Computed values

At the HSE06 hybrid DFT level, WMoTe3Se in #156 shows a theoretical band gap Eg of 0.65 eV. At the r2SCAN meta-GGA level, Sc2Ir2Zn in Immm shows a theoretical band gap Eg of 0.00 eV. According to HSE06 hybrid DFT, Rb2(PF6)Cl in #12 has a theoretical band gap Eg of 6.37 eV. At the HSE06 hybrid DFT level, AsPS3 in #46 shows a theoretical band gap Eg of 2.55 eV. According to HSE06 hybrid DFT, Pd5Bi2Se2 in #12 has a theoretical band gap Eg of 0.00 eV. According to HSE06 hybrid DFT, K2TeBr2Cl4 in I4/m has a theoretical band gap Eg of 2.96 eV. At the HSE06 hybrid DFT level, Ce5AmN6 in #12 shows a theoretical band gap Eg of 0.00 eV. According to r2SCAN meta-GGA, Y12Co5Ga in #71 has a theoretical band gap Eg of 0.00 eV. At the HSE06 hybrid DFT level, MgHfO3 in R-3 shows a theoretical band gap Eg of 6.76 eV. According to HSE06 hybrid DFT, Tl5BrF4 in #12 has a theoretical band gap Eg of 2.44 eV. According to HSE06 hybrid DFT, Al2SbTe4 in #126 has a theoretical band gap Eg of 1.92 eV. According to HSE06 hybrid DFT, Na4In3AlS8 in #166 has a theoretical band gap Eg of 2.73 eV. According to HSE06 hybrid DFT, CdGaCrO4 in #74 has a theoretical band gap Eg of 3.40 eV. According to HSE06 hybrid DFT, AgAuS3 in #14 has a theoretical band gap Eg of 1.68 eV. At the HSE06 hybrid DFT level, Na3Sr2PaO6 in C2/m shows a theoretical band gap Eg of 5.35 eV. At the HSE06 hybrid DFT level, Y2FeRuO7 in #74 shows a theoretical band gap Eg of 0.83 eV. According to HSE06 hybrid DFT, Ba3ZrV2O9 in #5 has a theoretical band gap Eg of 2.54 eV. At the HSE06 hybrid DFT level, Ba2Ge in #225 shows a theoretical band gap Eg of 0.35 eV. According to r2SCAN+rVV10, Rb2LaNpSe4 in #10 has a theoretical band gap Eg of 0.98 eV. According to HSE06 hybrid DFT, SrDyIO6 in #163 (remark: 4f levels left out) has a theoretical band gap Eg of 4.53 eV. According to r2SCAN+U, CdMoO2(PO4) in #14 has a theoretical band gap Eg of 2.68 eV. According to HSE06 hybrid DFT, Li4CoIrO6 in #5 has a theoretical band gap Eg of 1.56 eV. At the r2SCAN meta-GGA level, Ba4Pd2Al3 in #12 shows a theoretical band gap Eg of 0.00 eV. According to HSE06 hybrid DFT, CsK2Ag2Cl7 in #139 has a theoretical band gap Eg of 0.00 eV. According to HSE06 hybrid DFT, Rb2KHgF5 in #71 has a theoretical band gap Eg of 4.09 eV. At the HSE06 hybrid DFT level, RbTlAu2S2 in #38 shows a theoretical band gap Eg of 1.89 eV. According to HSE06 hybrid DFT, Na10O3Br4 in #139 has a theoretical band gap Eg of 3.39 eV. According to HSE06 hybrid DFT, CuInHfS4 in Imma has a theoretical band gap Eg of 1.30 eV. At the HSE06 hybrid DFT level, Na2GeTeS4 in I-4 shows a theoretical band gap Eg of 2.66 eV. At the HSE06 hybrid DFT level, FrLi2H3 in #63 shows a theoretical band gap Eg of 4.25 eV. According to r2SCAN meta-GGA, Ag6AuGe in #38 has a theoretical band gap Eg of 0.00 eV. At the GW (G₀W₀@r2SCAN) level, Sc2VO4(AsO4) in #119 shows a theoretical band gap Eg of 5.50 eV.